First-principles data

RPBE//rev-vdW-DF2 predicts that atomic H adsorbed on Al-terminated θ-CuAl2(001) precovered with 2.2 acac per nm² (1.83 nm² cell, acac: acetylacetonate) (remark: the same calculation in rev-vdW-DF2 missed its lab check on clean surfaces; the layer has a lower arrangement that the search missed) has an E_f [reference species: H2(g)] of -0.11 eV.
r2SCAN+rVV10 gives the ligand transfer O* + SF4 → O-SF3* + F*, which hands F to a top Si atom (originally bonded to 4 O) on amorphous SiO2 bearing 1.4 free OH groups per nm² (1.45 nm² slab cell) (remark: not checked against measurements; one patch of a glass that a learned potential made; the site is in a strained three-membered ring; the surface is metastable, as it has a lower form) an E_ads before reaction (negative = bound) of -0.54 eV.